Computed values

Within r2SCAN, orthorhombic LaMnAl$_4$ (No. 51) is found to have a volume scaling exponent of the magnetic moment of 1.67 and a B of 72.7 GPa.

tetragonal Rh$_2$Pt$_3$ (No. 139) was studied in r2SCAN, where its volume scaling exponent of the magnetic moment equals 4.39 and its B equals 261 GPa.

monoclinic MnPd$_6$Au$_2$ (No. 12) was studied in r2SCAN, where its volume scaling exponent of the magnetic moment equals 0.23 and its B equals 168 GPa.

tetragonal Co$_4$Ni$_{15}$Ga (No. 123) was studied in r2SCAN, where its volume scaling exponent of the magnetic moment equals 0.70 and its B equals 210 GPa.

orthorhombic CoNi$_2$Pt$_6$ (No. 69) was studied in r2SCAN, where its volume scaling exponent of the magnetic moment equals 0.35 and its B equals 242 GPa.

Within r2SCAN, orthorhombic Fe$_4$RhPt (No. 65) is found to have a volume scaling exponent of the magnetic moment of 0.39 and a B of 201 GPa.

In2Ti3S8 (C2/m) was studied in r2SCAN, where its volume scaling exponent of the magnetic moment equals 0.51 and its B equals 68.3 GPa.

monoclinic Ba$_8$In$_2$P (No. 12) was studied in r2SCAN, where its volume scaling exponent of the magnetic moment equals -0.21 and its B equals 11.5 GPa.

tetragonal CrSb$_2$O$_2$Se$_3$ (No. 139) was studied in r2SCAN, where its volume scaling exponent of the magnetic moment equals 0.44 and its B equals 85.5 GPa.

Within r2SCAN, monoclinic Nb$_2$Co$_3$B$_2$ (No. 12) is found to have a volume scaling exponent of the magnetic moment of 2.61 and a B of 246 GPa.

trigonal La$_9$Sn$_3$C$_2$ (No. 164) was studied in r2SCAN, where its volume scaling exponent of the magnetic moment equals 4.85 and its B equals 48.2 GPa.

hexagonal Ni$_3$Pd (No. 194) was studied in r2SCAN, where its volume scaling exponent of the magnetic moment equals 1.01 and its B equals 195 GPa.